DFT results

| Compound | Space group | System | experimental value | Theory | Remark | Calculated E_gap [eV] |
|---|---|---|---|---|---|---|
| ZnSiO3 | Ibam | - | - | HSE06 | doubtful: the cells may differ in a second way, such as a distortion that only some of them made, so their differences needn't come from the stated change | 5.40 |
| Mg6Pt5Ag | - | (001) film, about 14 Å thick ({101} on the underlying tetragonal axes), with In for the outermost Mg | - | HISS | - | 0.00 |
| W2MoGe2Si4 | Fmm2 | - | - | PBEsol | - | 0.00 |
| HfZrSSe3 | Cm | sheet, 3 layers | - | r2SCAN+rVV10 | - | 0.76 |
| Sc3RhAl3Sn2 | P-62m | (10-10) surface, 12.0 Å film | - | r2SCAN+D3(BJ)+SOC | - | 0.00 |
| Ni2AgCu5 | Pmm2 | - | - | HSE06 | - | 0.00 |
| AuCuSeS3 | P21/m | - | - | HSE03+SOC | - | 1.07 |
| PtPb2 | I4/mcm | (100)-oriented surface, thickness t = 7.0 Å | - | HSE06 | - | 0.00 |
| TaSn | - | (001)-oriented slab, thickness of about 11 Å, with substitution of the outermost Sn by Pb | - | LDA | - | 0.00 |
| HfSeTe | F-43m | (100) surface, 9.7 Å film | - | HISS | - | 0.58 |
| Pb5CdS6 | P-3m1 | - | - | HSE06 | - | 0.98 |
| MoCu5 | R32 | - | - | v2-sregTM | - | 0.00 |
| RbMnCl3 (rubidium manganese trichloride) | P4/mbm | - | - | HSE06 | not the ground state | 3.59 |
| Mg2CdZn3S6 | P31m | - | - | HSEsol | - | 3.27 |
| Ti5C4O | Immm | (001) surface, 15.2 Å film | - | r2SCAN | - | 0.00 |
| YGe | I41/amd | (001)-oriented surface, thickness t = 5.3 Å | bulk YGe (Cmcm): band gap 0 eV (metallic, no gap) | HSE06 | - | 0.00 |
| MnCo4Al5 | P4/mmm | (110)-oriented surface, thickness t = 6.0 Å | - | PBEsol | - | 0.00 |
| ordered SnSe1.5Te0.5 | Pm | two-dimensional crystal, 2-layer-thick film | - | r2SCAN+D3(BJ)-ATM+SOC | doubtful: the gap is so narrow that the bands may be crossed or inverted | 0.10 |
| ZrAuIn | P-62m | - | - | LDA | - | 0.00 |
| CsTlSe2 | I4/mcm | - | - | PBEsol | - | 1.00 |
| cubic Cs2NaAlF6 | Fm-3m | - | - | PBEsol | - | 6.99 |
| Mg2PdAl | P63/mmc | (11-20)-oriented surface, thickness t = 10.9 Å | - | HSE06 | - | 0.00 |
| Co4PtNi | Pmm2 | - | - | HSE06 | - | 0.00 |
| LaRh2Zn5 | Immm | (010)-oriented surface, thickness t = 3.7 Å | - | PBEsol | - | 0.00 |